According to r²SCAN molecular dynamics, the recoil ejection of TiO from the surface of initially bare TiN(100), then modified (N replaced by 2 O: 8.4 per nm²) (kick along the outward normal to the group TiO as a whole with ligands that it shared with its neighbours, which has 3 Ti-O and 1 O-Ti bonds to the surface and whose Ti lies 0.61 Å below the highest atom, 0.71 nm² cell at 0 K, one trajectory after a recoil of 13.89 eV) has a TiO displacement along the outward normal at t = 8.35 fs of 0.53 Å, a TiO displacement along the outward normal at t = 17.56 fs of 1.05 Å, a TiO displacement along the outward normal at t = 27.3 fs of 1.56 Å, a TiO displacement along the outward normal at t = 37.92 fs of 2.03 Å, a TiO displacement along the outward normal at t = 52.74 fs of 2.57 Å and a TiO displacement along the outward normal at t = 68.64 fs of 3.01 Å.